Simulation summary

With PBEsol, we obtain for the (100) surface of MgAg3 [I4/mmm] (8.2 Å film) a surface energy of 1.1 J/m^2. With PBE, we obtain for the B3 ZnO (110) surface (thickness t = 4.9 Å) a VBM depth below vacuum of 5.9 eV. Measurements on ZnO (P63mc) find an ionisation energy of 7.82 eV (photoemission threshold). Calculations on Ba1 Hf1 O6 Sr1 Zr1 [P4/mmm] with PBEsol yield a calculated widest gap in the density of states around EF of 3.281 eV and a calculated energy of the lowest unoccupied state relative to the highest occupied state of 3.281 eV. Calculations on Mo2 Se1 Te3 [Pm] with PBE+D3(BJ) yield a heat of formation of -0.3 eV atom⁻¹. With MACE-MPA-0 (machine-learned potential), we obtain for Al4 As1 P1 Sb2 [Pm] a mixing energy relative to Al2AsSb and Al2PSb in the R3m structure of 0.339 meV atom⁻¹. With PBEsol, we obtain for As substituting for Ge (site 2 of 2) in Si4CGe3 [Amm2] (1 in 12) a N(E) within ~0.4 eV of EF of 0.143 states/eV per atom. Calculations on HgZn5S4Se2 [Cm] with PBE yield a heat of formation of -0.7 eV atom⁻¹. With PBEsol, we obtain for rhombohedral LiNbO3 [R3c] a calculated electronic band gap of 3.5 eV. Experiment gives LiNbO3 (R3c) an optical gap of 3.9 eV (single crystal, 298 K, approximate, absorption edge near 320 nm, undoped, unreduced). With SCAN, we obtain for a (0001) slab of low quartz (SiO2) (thickness t = 16.4 Å) a VBM depth below vacuum of 8.7 eV. Measurements on SiO2 (amorphous) find an ionisation energy of 9.4 eV. Calculations on a Na atom occupying an Ag lattice site (NaAg) in anti-CdI2-type Ag2F (Na doping level: 12.5%) with r2SCAN+D3(BJ) (remark: doubtful: the k-mesh, or the interpolation on it, may be too coarse) yield a N(E) within ~0.4 eV of EF of 0.104 states/eV per atom. Calculations on the Al1 As1 (110) surface (thickness t = 12.2 Å) with PBE yield a surface energy of 0.7 J/m^2. Calculations on TaMo5 [Cmmm] with r2SCAN yield a unit cell dimension a of 4.498 angstrom, a b lattice parameter of 13.46 angstrom and a lattice parameter c of 3.176 angstrom. Calculations on the neutral O interstitial (O_i) in rocksalt MgS (supercell size: 32 atoms) with HSE06@PBE yield a calculated widest gap in the density of states around EF of 3.843 eV and a calculated energy of the lowest unoccupied state relative to the highest occupied state of 3.843 eV. With WC, we obtain for the (010) surface of Tl3AsSe2S [Cm] (9.6 Å film) (remark: doubtful: it includes the strain energy of another functional's geometry) a surface energy of 0.3 J/m^2. Calculations on the C3 Hf2 Zr1 (10-10) surface [P-3m1] (thickness t = 8.6 Å) with PBE yield a work function of 3.9 eV. With LDA, we obtain for Fe1 Ni1 Pd1 [Imm2] a net magnetic moment μ of 1.2 μB/atom.